Formula, Space group, System, Functional, Remark, "Change in the relaxed work of separation per C atom (its segregation energy from the crystal to the new surface, negative if it embrittles) [eV]", Relative change in the relaxed work of separation (from the pure crystal's) [%], Relaxed work of separation (both faces together) [J/m²]
Ru (ruthenium), "P63/mmc, #194", "cleavage fracture along a (0001) sheet of C_i defects, 3.95 C per nm² or 1 per 4 primitive cells of the plane, neutral cell, cut between atomic planes 2.13 Å apart", DFT-r2SCAN, not checked against measurements, -1.71, -18.9, 4.65